{"compound": "InGaZnO₄ in the amorphous phase", "system": "O atom (bonded to 1 Ga and 3 Zn; 3.40 Å from the defect) at an O vacancy (charge 0; the missing O was bonded to 3 In and 1 Zn; nearest metals In at 1.5 Å, In at 2.0 Å, In at 2.4 Å, Zn at 2.5 Å and Zn at 3.1 Å)", "method": "r2SCAN", "remark": "such values missed their lab check; a learned potential made the glass", "¹⁷O NMR quadrupolar coupling parameter C_Q [MHz]": -2.07, "asymmetry η_Q of the quadrupole coupling tensor": 0.85}
{"compound": "bare Co(0001)", "system": "reaction MoO2Cl2 → MoO2Cl* + Cl* at a full inhibitor layer of aniline (bound by aniline → C6H6N* + ½ H2; 2.0 per nm²), less one molecule per cell,, 1.47 nm² cell", "method": "optB88-vdW//r2SCAN+rVV10", "remark": "not checked against measurements", "ΔE_rxn (separated reactants → adsorbed products) [eV]": -2.74}
{"compound": "disilicon dinitride oxide", "space_group": "Cmc2₁", "system": "oxygen-on-nitrogen antisite defect next to a nitrogen-on-oxygen antisite defect, charge 0, C1 symmetry, local vibrational mode: the highest of 2, an asymmetric Si-N-Si stretch", "method": "HSE06 at r2SCAN's lattice", "remark": "its lab check passed, but had no case like this", "harm. freq. [1/cm]": 1375}
{"compound": "reaction Rh(acac)(CO)2* → Rh(acac)(CO)* + CO* on Rh(111) precovered with 10.2 O per nm²", "system": "1.57 nm² cell, acac: acetylacetonate", "method": "RPBE//rev-vdW-DF2", "remark": "DFT didn't follow the whole path; it binds differently on the clean surface", "ΔE_a,app (covered − clean), with gas-phase reference states [eV]": 1.72}
{"compound": "dissociation of AlCl₃ into AlCl₂ and Cl in the gas phase", "method": "ωB97M-V//ωB97X-D3(BJ)", "remark": "not checked against measurements", "bond dissociation energy D_0 [eV]": 5.01}
{"compound": "freestanding Hf₀.₅Zr₀.₅O₂ membrane with (1̄11) faces and 6 cation layers, derived from the monoclinic P21/c polymorph", "system": "Hf and Zr in alternate planes, bare, doped with 1 Ti for Hf per 44 Å² cell, dopants in the middle layers", "method": "r2SCAN+rVV10", "remark": "not checked against measurements; the k-mesh can miss a band edge", "ionization energy of the surface with the higher vacuum level [eV]": 6.88, "ionisation potential referenced to the lower of the two faces' vacuum levels [eV]": 6.79, "electron affinity referenced to the higher of the slab's two vacuum levels [eV]": 3.82, "electron affinity of the surface with the lower vacuum level [eV]": 3.74, "computed band gap (counting any surface states) [eV]": 3.05}
{"compound": "the gas-phase ligand exchange WOCl4 + Al(N(CH3)2)3 → WO(N(CH3)2)Cl3 + Al(N(CH3)2)2Cl", "method": "ωB97X-D3(BJ)", "new W–N bond length in the first product [Å]": 1.89, "W–N Mayer bond order in the first product (new bond)": 1.34, "Hirshfeld atomic charge of tungsten in product 1 [e]": 0.68, "Al–Cl internuclear separation for the new bond in the second-listed product [Å]": 2.10, "Mayer bond order of the new Al-Cl bond in the second product": 1.13, "q_Hirshfeld(Al) in product 2 [e]": 0.57}
{"compound": "substitutional Si on the Ni site 0.5 Å beneath the Ni/Si-terminated (111) surface of NiSi", "system": "axes b < a < c", "method": "r2SCAN+rVV10 on rescaled rev-vdW-DF2 geometries", "remark": "the same calculation in rev-vdW-DF2 missed its lab check on pure metals; a host atom moved far off its site", "substitution energy of Si for Ni relative to solid Si and ferromagnetic bulk Ni [eV]": 0.88, "energy of the impurity at this site relative to the same kind of site 4.0 Å deep (negative means more stable here) [eV]": -1.64}
{"compound": "conversion of Si₂H₆* + F* to SiH₃SiH₂* + HF* on the Si-terminated (011) slab of RhSi in the MnP structure (unit cell with b < a < c)", "method": "harmonic transition-state theory on RPBE//rev-vdW-DF2", "remark": "an adsorbate has partly split; the barrier may be far too high, as the path may not begin at the reactant's lowest pose; probably too high; only an estimate, as no saddle converged", "base-10 logarithm of the per-site reverse rate constant in s⁻¹ at 300 °C and unit coverages": 10.0}
{"compound": "beta-trisilicon tetranitride", "system": "platinum interstitial, charge -1, spin 1/2, about C3h symmetry, nucleus: N with 3 Si at 1.73 to 1.74 Å, 5.99 Å from the atom with the most spin, mean of 6 alike", "method": "HSE06", "remark": "this charge is never the stable one", "principal component of A(¹⁴N) with the smallest absolute value [MHz]": 0.68, "principal component of A(¹⁴N) with the second-largest magnitude [MHz]": 0.69, "principal ¹⁴N hyperfine coupling constant of largest magnitude [MHz]": 0.93, "core-polarization correction to the ¹⁴N Fermi-contact hyperfine coupling [MHz]": -0.05}
{"compound": "the gas-phase ion-pair formation e⁻ + Sn(O)H → SnH⁺ + O⁻ + e⁻", "method": "ωB97M-V//ωB97X-D3(BJ)", "remark": "not checked against measurements", "thermochemical reaction threshold ΔE(0 K) [eV]": 9.33}
{"compound": "ferroelectric orthorhombic phase of ZrO₂ with 6.25% Si on cation sites, the dopants filling neighbouring cation layers perpendicular to [010] one after another", "system": "stress-free, Zr30Si2O64 cell, single domain, axis 1 the long one and 3 along the polarization as counted from fluorite", "method": "r2SCAN", "remark": "not checked against measurements", "C11 [GPa]": 287, "C22 [GPa]": 357, "C33 [GPa]": 367, "C23 [GPa]": 131, "C13 [GPa]": 93, "C12 [GPa]": 114}
{"compound": "amorphous SiO₂ with 4.1 Si-CH₃ groups/nm²", "system": "surface Si atom (bonded to 3 O, and to C of the adsorbate; 1.9 Å below the adsorbate-free surface's top heavy atom) beside reacted C2H4 (turned into C3H7 (with CH3 from the slab, on Si)), coverage 0.69 per nm²", "method": "r2SCAN+rVV10", "remark": "one small patch, and a learned potential made the glass; other products may be lower", "d_min(Si–O) [Å]": 1.62, "d_max(Si–O) [Å]": 1.66, "Si–C bond length to the adsorbate [Å]": 1.85}
{"compound": "AlAu", "space_group": "P2₁/m", "system": "gold-on-aluminum antisite defect, site of multiplicity 2 and symmetry m, lowest such form found, cell with β = 92°", "method": "RPBE + dilute-defect thermodynamics with r2SCAN vibrations", "remark": "not checked against measurements", "log10 of the equilibrium defect site fraction (per lattice site) at 400 °C, on-stoichiometry": -7.3, "log10 of the equilibrium defect concentration per lattice site at 400 °C with 0.2 at.% excess Al": -9.8, "log10 of the equilibrium defect concentration per lattice site at 400 °C with 0.2 at.% excess Au": -3.2}
{"compound": "rutile TiO2", "space_group": "P42/mnm", "system": "S on O's site", "method": "HSE06", "remark": "this charge state isn't settled", "nearest-neighbour S–O distance, charge state +6 [Å]": 1.51, "Δr(S) from the lattice site, q = +6 [Å]": 1.64, "nearest-neighbour S–Ti distance, charge state 0 [Å]": 2.26, "Δr(S) from the lattice site, q = 0 [Å]": 0.27}
{"compound": "molybdenum", "space_group": "Im3̄m", "system": "free-standing (100) nanofilm (thickness 1.1 nm), 7 atomic layers, with 10.1 N atoms/nm² adsorbed in an ordered layer on the top face", "method": "r2SCAN", "remark": "this method missed its lab check on elements' work functions; magnetic here, unlike the bulk, perhaps spuriously", "(Φ_top + Φ_bottom)/2 [eV]": 3.69}
{"compound": "wurtzite AlN", "space_group": "P63mc", "system": "Ge on N's site, net spin 2 μB at charge +3 and 3 μB at charge +2", "method": "HISS", "remark": "one charge is never the lowest (negative U); a lower electronic state was found; such values missed their lab check", "relaxation energy in charge state +3, from the equilibrium geometry of charge state +2 [eV]": 1.21, "relaxation energy in charge state +2, from the equilibrium geometry of charge state +3 [eV]": 2.85}
{"compound": "formation of the MoHCl⁺/O⁻ ion pair (cation rearranged) in electron collisions with free Mo(O)HCl molecules", "method": "B2GP-PLYP-D3(BJ)//ωB97X-D3(BJ)", "remark": "not checked against measurements", "thermochemical reaction threshold ΔE(0 K) [eV]": 13.59}
{"compound": "aqueous [AlF2(OH)(H2O)3]", "system": "octahedral, singlet", "method": "B3LYP-D4/C-PCM with 12 explicit outer waters", "average Al–F bond length [Å]": 1.789, "average aluminum–hydroxide bond distance [Å]": 1.855, "mean Al–O(water) bond distance [Å]": 1.978, "count of donated hydrogen bonds to outer-sphere water": 5, "number of H-bonds accepted from outer-shell waters": 4}
{"compound": "bare Ru(0001) versus hydroxylated wurtzite ZnO(0001), with 5.6 bridging OH per nm²", "system": "initial uptake of RuO4 with no inhibitor, precursor at 10 Pa", "method": "transition-state theory on r2SCAN+rVV10 (no better than guessing on published processes)", "remark": "this method missed its lab check on sticking probabilities; first steps on ideal surfaces, not a film's selectivity; the limits are for a further step that takes 1 s or no time; this approach missed its lab check on selectivity; uptake on Ru(0001) may be too high; uptake on ZnO is rough", "lower limit of log10 r_uptake(Ru(0001)) − log10 r_uptake(ZnO) at 150 °C": 0.0, "lower limit of log10 r_uptake(Ru(0001)) − log10 r_uptake(ZnO) at 250 °C": 0.0, "lower limit of log10 r_uptake(Ru(0001)) − log10 r_uptake(ZnO) at 350 °C": 0.0, "maximum log10 ratio of uptake rates, Ru(0001) over ZnO, at 150 °C (upper bound)": 4.1, "maximum log10 ratio of uptake rates, Ru(0001) over ZnO, at 250 °C (upper bound)": 6.5, "maximum log10 ratio of uptake rates, Ru(0001) over ZnO, at 350 °C (upper bound)": 8.1}
{"compound": "amorphous phase of In-Ga-Zn-O with 1:3:6 cation stoichiometry", "system": "Zn atom (with a share of the trapped electrons; neighbours O at 2.02, 2.03 and 2.22 Å; nearest metal Zn at 2.36 Å; 3.41 Å from the defect) at interstitial H (charge -1; as a hydroxyl; nearest metals Zn at 2.5 Å, Zn at 2.5 Å, Zn at 2.6 Å, Zn at 2.8 Å and Zn at 3.0 Å)", "method": "LAK ΔSCF on r2SCAN geometries", "remark": "not checked against measurements; a learned potential made the glass; it may ionize in a larger cell; metals trap two of the electrons, and in HSE06 such forms are almost never as stable as charge +1; without the cell's charged background, about 0.2 eV higher per unit of positive charge", "ΔBE(Zn 2p) relative to the Zn mean in the defect-free film [eV]": -0.72}
{"compound": "gaseous Nb(NMe2)2", "system": "name: bis(dimethylamido)niobium", "method": "B2GP-PLYP-D3(BJ)//ωB97X-D3(BJ)", "remark": "not checked against measurements; spin-contaminated", "vertical electron affinity (VEA) [eV]": 0.06, "adiabatic electron affinity E_ea [eV]": 0.14, "VDE of the anion [eV]": 0.16}
{"compound": "one Li atom on defect-free freestanding single-layer GaSe", "method": "RPBE on r2SCAN+rVV10 geometries", "remark": "not checked against measurements", "permeation barrier across the sheet, referenced to the landing site [eV]": 1.03}
{"compound": "clean m-ZrO₂(1̄11)", "system": "surface O atom (bonded to 2 Zr, and to Si of the adsorbate; 0.1 Å above the adsorbate-free surface's top heavy atom) beside reacted SiH2Cl2 (split into ClH2Si (on O and Zr) and Cl (on Zr)), coverage 0.75 per nm²", "method": "HSE06 ΔSCF on r2SCAN+rVV10 geometries", "remark": "its lab check passed, but had no case like this; other products may be lower", "E_B(O 1s) (adsorbate-free surface E_vac = 0, calibrated to one experimental line) [eV]": 536.42, "XPS chemical shift of O 1s from the substrate component [eV]": 1.24}
{"compound": "monoclinic (P21/c) Hf0.5Zr0.5O2 with Al on 6.25% of the cation sites, compensating vacancies on 1.56% of the O sites and uncompensated vacancies on 3.12% of the O sites", "system": "stress-free, one quasi-random Hf15Zr15Al2O61 cell", "method": "r2SCAN+rVV10", "effective coordination number (ECN) of O": 3.3, "average bond distance of O to its bonded neighbors [Å]": 2.112}
{"compound": "gas-phase dissociative ionization e⁻ + MnMe2 → MnMe + CH3⁺ + 2 e⁻", "method": "ωB97M-V//ωB97X-D3(BJ)", "remark": "not checked against measurements; a ground state's spin is unsure", "thermochemical reaction threshold ΔE(0 K) [eV]": 12.57}
{"compound": "gas-phase DEA reaction AlBr₃ + e⁻ → AlBr₂⁻ + Br", "method": "ωB97M-V//ωB97X-D3(BJ)", "remark": "not checked against measurements", "thermochemical reaction threshold ΔE(0 K) [eV]": 1.59}
{"compound": "rupture of the SiF-Si backbond by HF₂⁻ in an aqueous medium at a dimer of Si(100) modeled as a Si9 cage with H termination", "system": "3 further explicit waters, etchant at 1 mol/L, an alternative to the lowest path found, associative path", "method": "LC-ωPBE-D3(BJ)/SMD//B3LYP-D4", "remark": "this method missed its lab check; rough, as a constrained structure stands in for a saddle", "Δ‡G at 25 °C (greatest increase from the reactants or any preceding local minimum) [kJ mol⁻¹]": 92.8}
{"compound": "tritantalum pentanitride", "space_group": "Cmcm", "system": "ruthenium interstitial, with the pure elements as reservoirs", "method": "rev-vdW-DF2 with HSE06 band edges", "remark": "a lower state may be missing; not checked against measurements", "midgap formation energy [eV]": 1.12, "stable charge state q at midgap E_F [e]": 2}
{"compound": "gas-phase ion-pair formation e⁻ + Rh(Me-amd)(cod) → Rh(cod)⁺ + Me-amd⁻ + e⁻", "system": "Me-amd: N,N'-dimethylacetamidinato, cod: 1,5-cyclooctadiene", "method": "ωB97M-V//ωB97X-D3(BJ)", "remark": "not checked against measurements", "thermochemical reaction threshold ΔE(0 K) [eV]": 8.08}
{"compound": "amorphous phase of In-Ga-Zn-O with 4:1:1 cation stoichiometry", "system": "In atom (bonded to 5 O and 1 H; to 6 O without the defect; 2.29 Å from the defect) at an O vacancy holding two H (charge +2; as one H on metal and a hydroxyl; the missing O was bonded to 2 In, 1 Ga and 1 Zn; nearest metals In at 1.6 Å, Ga at 2.4 Å, In at 2.5 Å, Zn at 2.8 Å and In at 3.7 Å)", "method": "LAK on r2SCAN geometries", "remark": "such values missed their lab check, which had only other elements; a learned potential made the glass", "¹¹⁵In quadrupolar coupling constant C_Q [MHz]": 203}
{"compound": "the reaction Si2Cl6* → 2 SiCl3* on Si-terminated C49-TiSi2(021) (axes a < c < b)", "method": "harmonic transition-state theory on optB88-vdW//rev-vdW-DF2", "remark": "the same calculation in rev-vdW-DF2 missed its lab check on barriers; only an estimate, as no saddle converged; further bonds break past the saddle", "log10(k_1/s⁻¹), forward step, T = 200 °C": 3.5, "log10(k_1/s⁻¹), forward step, T = 300 °C": 5.0, "log10(k_1/s⁻¹), forward step, T = 400 °C": 6.0, "base-10 logarithm of the per-site reverse rate constant in s⁻¹ at 300 °C and unit coverages": -5.3, "log10 of the reaction probability per gas-surface collision at 300 °C": -6.9}